Simulation summary

When Ba4PdAu3 (Pmm2, #25) is calculated with r²SCAN, the plasma frequency is 3.47 eV, the rms Fermi velocity is 4.59 ×10⁵ m/s, the resistivity times mean free path is 20.3 ×10⁻¹⁶ Ω m², the lowest plasma frequency is 2.52 eV, the highest plasma frequency is 4.04 eV and the resistivity times mean free path along best axis is 15.5 ×10⁻¹⁶ Ω m².

We ran r²SCAN on Y2Cu3Zn5 (P-4m2, #115) and found that its plasma frequency is 5.82 eV, its rms Fermi velocity is 6.54 ×10⁵ m/s, its resistivity times mean free path is 9.98 ×10⁻¹⁶ Ω m², its lowest plasma frequency is 3.95 eV, its highest plasma frequency is 6.56 eV and its resistivity times mean free path along best axis is 7.78 ×10⁻¹⁶ Ω m².

We ran r²SCAN on MgNiAl (Imma, #74) and found that its plasma frequency is 4.84 eV, its rms Fermi velocity is 6.54 ×10⁵ m/s, its resistivity times mean free path is 14.8 ×10⁻¹⁶ Ω m², its lowest plasma frequency is 3.76 eV, its highest plasma frequency is 6.08 eV and its resistivity times mean free path along best axis is 9.85 ×10⁻¹⁶ Ω m².

When La2Co3 (Immm, #71) is calculated with r²SCAN, the plasma frequency is 2.54 eV, the rms Fermi velocity is 2.91 ×10⁵ m/s, the resistivity times mean free path is 24.4 ×10⁻¹⁶ Ω m², the lowest plasma frequency is 2.07 eV, the highest plasma frequency is 2.88 eV and the resistivity times mean free path along best axis is 19.7 ×10⁻¹⁶ Ω m².

We ran r²SCAN on Sc3CoNi (Pmmn, #59) and found that its plasma frequency is 1.40 eV, its rms Fermi velocity is 2.36 ×10⁵ m/s, its resistivity times mean free path is 70.5 ×10⁻¹⁶ Ω m², its lowest plasma frequency is 1.00 eV, its highest plasma frequency is 1.82 eV and its resistivity times mean free path along best axis is 51.6 ×10⁻¹⁶ Ω m².

When Ca2Pt4AgSi3 (P-4m2) is calculated with r²SCAN, the plasma frequency is 4.71 eV, the rms Fermi velocity is 5.62 ×10⁵ m/s, the resistivity times mean free path is 12.9 ×10⁻¹⁶ Ω m², the lowest plasma frequency is 3.87 eV, the highest plasma frequency is 5.09 eV and the resistivity times mean free path along best axis is 10.7 ×10⁻¹⁶ Ω m².

We ran r²SCAN on YPd3S4 (Pm-3n) and found that its plasma frequency is 2.39 eV, its rms Fermi velocity is 2.91 ×10⁵ m/s and its resistivity times mean free path is 28.8 ×10⁻¹⁶ Ω m².

We ran r²SCAN on Sc2PtZn (Fm-3m) and found that its plasma frequency is 4.61 eV, its rms Fermi velocity is 5.41 ×10⁵ m/s and its resistivity times mean free path is 13.1 ×10⁻¹⁶ Ω m².

When WPd4Ag (Pmmm) is calculated with r²SCAN, the plasma frequency is 5.21 eV, the rms Fermi velocity is 5.69 ×10⁵ m/s, the resistivity times mean free path is 10.9 ×10⁻¹⁶ Ω m², the lowest plasma frequency is 3.90 eV, the highest plasma frequency is 6.64 eV and the resistivity times mean free path along best axis is 7.08 ×10⁻¹⁶ Ω m².

When CoBe12 (I4/mmm, #139) is calculated with r²SCAN, the plasma frequency is 3.76 eV, the rms Fermi velocity is 5.36 ×10⁵ m/s, the resistivity times mean free path is 20.1 ×10⁻¹⁶ Ω m², the lowest plasma frequency is 3.55 eV, the highest plasma frequency is 4.13 eV and the resistivity times mean free path along best axis is 19.0 ×10⁻¹⁶ Ω m².

We ran r²SCAN on Sc5Tl6 (Immm, #71) and found that its plasma frequency is 2.76 eV, its rms Fermi velocity is 3.79 ×10⁵ m/s, its resistivity times mean free path is 29.2 ×10⁻¹⁶ Ω m², its lowest plasma frequency is 2.57 eV, its highest plasma frequency is 3.07 eV and its resistivity times mean free path along best axis is 24.3 ×10⁻¹⁶ Ω m².

We ran r²SCAN on MoCrAl2B2 (Amm2, #38) and found that its plasma frequency is 2.22 eV, its rms Fermi velocity is 2.86 ×10⁵ m/s, its resistivity times mean free path is 31.9 ×10⁻¹⁶ Ω m², its lowest plasma frequency is 1.18 eV, its highest plasma frequency is 2.87 eV and its resistivity times mean free path along best axis is 19.5 ×10⁻¹⁶ Ω m².

When CaNiRhSi2 (I-4m2, #119) is calculated with r²SCAN, the plasma frequency is 4.42 eV, the rms Fermi velocity is 4.69 ×10⁵ m/s, the resistivity times mean free path is 12.6 ×10⁻¹⁶ Ω m², the lowest plasma frequency is 4.36 eV, the highest plasma frequency is 4.54 eV and the resistivity times mean free path along best axis is 11.8 ×10⁻¹⁶ Ω m².

We ran r²SCAN on Ta5Mo4Cr (P4/mmm) and found that its plasma frequency is 6.72 eV, its rms Fermi velocity is 6.44 ×10⁵ m/s, its resistivity times mean free path is 7.64 ×10⁻¹⁶ Ω m², its lowest plasma frequency is 5.77 eV, its highest plasma frequency is 7.14 eV and its resistivity times mean free path along best axis is 6.71 ×10⁻¹⁶ Ω m².

We ran r²SCAN on Sr3Au4In4 (Immm, #71) and found that its plasma frequency is 3.84 eV, its rms Fermi velocity is 6.34 ×10⁵ m/s, its resistivity times mean free path is 22.9 ×10⁻¹⁶ Ω m², its lowest plasma frequency is 3.51 eV, its highest plasma frequency is 4.12 eV and its resistivity times mean free path along best axis is 20.2 ×10⁻¹⁶ Ω m².

When CaCu2In3 (P6/mmm, #191) is calculated with r²SCAN, the plasma frequency is 5.81 eV, the rms Fermi velocity is 10.2 ×10⁵ m/s, the resistivity times mean free path is 15.4 ×10⁻¹⁶ Ω m², the lowest plasma frequency is 5.67 eV, the highest plasma frequency is 5.88 eV and the resistivity times mean free path along best axis is 15.3 ×10⁻¹⁶ Ω m².

We ran r²SCAN on Gd2Be2GeSi (P-6m2, #187) and found that its plasma frequency is 3.77 eV, its rms Fermi velocity is 5.01 ×10⁵ m/s, its resistivity times mean free path is 19.8 ×10⁻¹⁶ Ω m², its lowest plasma frequency is 3.23 eV, its highest plasma frequency is 4.01 eV and its resistivity times mean free path along best axis is 16.5 ×10⁻¹⁶ Ω m².

When LaGdTl6 (P4/mmm, #123) is calculated with r²SCAN, the plasma frequency is 4.88 eV, the rms Fermi velocity is 7.15 ×10⁵ m/s, the resistivity times mean free path is 16.3 ×10⁻¹⁶ Ω m², the lowest plasma frequency is 4.81 eV, the highest plasma frequency is 4.91 eV and the resistivity times mean free path along best axis is 15.8 ×10⁻¹⁶ Ω m².

We ran r2SCAN+rVV10 on SnBiSb2 (R-3m) and found that its plasma frequency is 8.41 eV, its rms Fermi velocity is 13.3 ×10⁵ m/s, its resistivity times mean free path is 9.64 ×10⁻¹⁶ Ω m², its lowest plasma frequency is 8.27 eV, its highest plasma frequency is 8.67 eV and its resistivity times mean free path along best axis is 9.15 ×10⁻¹⁶ Ω m².

We ran r2SCAN+rVV10 on NiCoTe4 (P2/m) and found that its plasma frequency is 3.92 eV, its rms Fermi velocity is 6.18 ×10⁵ m/s, its resistivity times mean free path is 21.3 ×10⁻¹⁶ Ω m², its lowest plasma frequency is 2.92 eV, its highest plasma frequency is 4.44 eV and its resistivity times mean free path along best axis is 17.2 ×10⁻¹⁶ Ω m².

When Ni3Rh3Ga (R-3, #148) is calculated with r²SCAN, the plasma frequency is 3.13 eV, the rms Fermi velocity is 2.22 ×10⁵ m/s, the resistivity times mean free path is 14.1 ×10⁻¹⁶ Ω m², the lowest plasma frequency is 2.63 eV, the highest plasma frequency is 3.36 eV and the resistivity times mean free path along best axis is 13.2 ×10⁻¹⁶ Ω m².

We ran r2SCAN+rVV10 on La5PSe4 (I4/mmm, #139) and found that its plasma frequency is 4.49 eV, its rms Fermi velocity is 6.59 ×10⁵ m/s, its resistivity times mean free path is 16.7 ×10⁻¹⁶ Ω m², its lowest plasma frequency is 3.94 eV, its highest plasma frequency is 4.75 eV and its resistivity times mean free path along best axis is 15.0 ×10⁻¹⁶ Ω m².

When YCoSn2 (P-1, #2) is calculated with r²SCAN, the plasma frequency is 1.82 eV, the rms Fermi velocity is 3.13 ×10⁵ m/s, the resistivity times mean free path is 50.4 ×10⁻¹⁶ Ω m², the lowest plasma frequency is 1.29 eV, the highest plasma frequency is 2.20 eV and the resistivity times mean free path along best axis is 36.1 ×10⁻¹⁶ Ω m².

When Ba2Sn3Bi4 (P-1, #2) is calculated with r2SCAN+rVV10, the plasma frequency is 3.39 eV, the rms Fermi velocity is 5.80 ×10⁵ m/s, the resistivity times mean free path is 27.1 ×10⁻¹⁶ Ω m², the lowest plasma frequency is 2.48 eV, the highest plasma frequency is 4.13 eV and the resistivity times mean free path along best axis is 19.3 ×10⁻¹⁶ Ω m².